DFT results

Formula  System  Functional  Remark  Minimum nonbonded B(ads)···F(surf) distance [Å]  Largest change in B-Cl bond length on adsorption [Å]
BCl3 adsorbed on fluorinated rutile GeO2(110), with 5.6 terminal F and 5.6 bridging F per nm²  coverage 0.93 per nm², intact  r²SCAN+rVV10  at best metastable, as a reacted form is lower in r2SCAN+rVV10  2.84  0.005